Within r2SCAN+rVV10, the reaction GeH3CH3(g) → GeH2CH3* + H* (dissociative adsorption) at the two atoms of one dimer (bare Si and bare Si) on otherwise H-passivated Si(001)-2×1 surface (2.36 nm² cell) is found to have a zero-point correction to the activation barrier (from the adsorbed state) of -0.02 eV, a zero-point correction to the transition-state energy (relative to the separated reactants) of 0.00 eV, a zero-point correction to the adsorption energy before reaction of 0.02 eV and a zero-point correction to the reaction energy (from the separated reactants to the product) of 0.05 eV. The reaction O-SiMe3* + NH2 → O-SiMe2(CH2)* + NH3 (hydrogen abstraction by a radical; following O-H* + SiMe3(NMe2) → O-SiMe3* + HNMe2; the grafted Si is bonded to one O of the surface) on alpha-cristobalite SiO₂ (101) surface, single silanol coverage 4.9 /nm² (1.63 nm² cell) was studied in r2SCAN+rVV10, where its zero-point correction to the activation barrier (from the adsorbed state) equals -0.13 eV, its zero-point correction to the transition-state energy (relative to the separated reactants) equals -0.02 eV, its zero-point correction to the adsorption energy before reaction equals 0.10 eV and its zero-point correction to the reaction energy (from the separated reactants to the separated products) equals 0.05 eV. The reaction OMe* → H2C=O* + H* (ligand's decomposition on a metal; following MeOH → OMe* + H) on bare Mo(110) (1.12 nm² cell) was studied in r2SCAN+rVV10, where its zero-point correction to the activation barrier equals -0.19 eV and its zero-point correction to the reaction energy equals -0.15 eV. The etch step (*N)2(*NH)Si(SH) + HF(g) + H2O(g) → (*N)2(*NH)SiF + H2O(g) + H2S(g) (HF replacing SH, with H2O as the proton's relay) on β-Si3N4(0001) with 6.0 NH2 and 6.0 NH per nm² (1.50 nm² cell) was studied in r2SCAN+rVV10 (remark: a lower adsorbed state, with the proton already passed, may exist), where its zero-point correction to the activation barrier (from the adsorbed state) equals -0.04 eV and its zero-point correction to the co-adsorption energy of both molecules before reaction equals 0.19 eV. Within r2SCAN+rVV10, the etch step (*Si)SiF3 + HF(g) + H2O(g) → *SiH + H2O(g) + SiF4(g) (HF breaking the last Si-Si back bond, with H2O as the proton's relay; once the site has reacted with 2 HF) on Si0.5Ge0.5(100)-(2×1), with one H on each dimer atom (at the Si that starts bonded to F at 1.58, F at 1.59, F at 1.59 and Si at 2.33 Å, whose 2.33 Å bond breaks, 1.22 nm² cell) (remark: one random arrangement of the alloy; the saddle covers only a later part of the step) is found to have a zero-point correction to the activation barrier (from the adsorbed state) of -0.08 eV and a zero-point correction to the transition-state energy (relative to the separated reactants) of 0.08 eV. Within r2SCAN+rVV10, the reaction SiH3* + H* → SiH2* + H2(g) (elimination from an adsorbed fragment; the group's H leaves with the other site's H, and its Si atom bonds to that site) at two neighbouring top atoms (Si-SiH3 and Si-H) on otherwise H-covered 4H-SiC(0001) (0.98 nm² cell) is found to have a zero-point correction to the activation barrier of -0.11 eV and a zero-point correction to the reaction energy (to the separated products) of -0.17 eV. Within r2SCAN+rVV10, the reaction O-H* + HfBr4 → O-HfBr3* + HBr (first ligand exchange) on m-HfO₂(1̄11) surface with mixed hydroxylation, 2.3 bridging and 2.3 terminal OH per nm² (1.31 nm² cell) (remark: other bonds change too) is found to have a zero-point correction to the activation barrier (from the adsorbed state) of -0.07 eV, a zero-point correction to the transition-state energy (relative to the separated reactants) of -0.05 eV and a zero-point correction to the reaction energy (from the separated reactants to the separated products) of -0.15 eV. Within r2SCAN+rVV10, the reaction N-AlEt2* + N2H4 → N-AlEt(NHNH2)* + C2H6 (co-reactant's ligand exchange; following N-H* + AlEt3 → N-AlEt2* + C2H6; the grafted Al is bonded to one N and one NH2 of the surface) on AlN(101̄0) with adsorbed NH₂ (one per top Al) and H (one per top N) (0.93 nm² cell) is found to have a zero-point correction to the activation barrier (from the adsorbed state) of -0.12 eV, a zero-point correction to the transition-state energy (relative to the separated reactants) of -0.11 eV, a zero-point correction to the adsorption energy before reaction of 0.00 eV and a zero-point correction to the reaction energy (from the separated reactants to the separated products) of 0.00 eV.